{"compound": "RbLi2TeF", "space_group": "#123", "method": "PBEsol", "harmonic mean of the directional hole effective masses [m0]": 0.478, "single-crystal elastic constant C11 [GPa]": 38.74, "single-crystal elastic constant C12 [GPa]": 41.33, "single-crystal elastic constant C13 [GPa]": 4.63, "single-crystal elastic constant C33 [GPa]": 82.79}
{"compound": "ScZrIr2", "space_group": "Cmmm", "method": "mBEEF", "D(E) averaged from about 0.2 eV below to about 0.2 eV above E_F [states/eV per atom]": 0.510, "avg. Fermi velocity v_F [10⁵ m/s]": 5.205}